According to r2SCAN+U, Na2NiRuO6 (space group P21/c) has a volume of 10.6 Å3/atom.